Computed values

Calculations on Dy$_2$NiIr (P2$_1$/m) with r2SCAN meta-GGA yield a root-mean-square Fermi velocity of 4.74 10⁵ m/s, a plasma frequency along a of 3.18 eV, a plasma frequency along b of 3.92 eV and a plasma frequency along c of 3.92 eV.

With r2SCAN meta-GGA, we obtain for the (001) surface of CeTiGe (I4/mmm) (remark: on (001), next to Ce) an energy of H2's fragments side by side in r2SCAN of -1.00 eV.